[linear response in r2SCAN] tetragonal Ag4Mg2Sr in No. 139: λ_e-ph = 0.28
[linear response in r2SCAN] rhombohedral Sc8O7 in No. 166: λ_e-ph = 1.22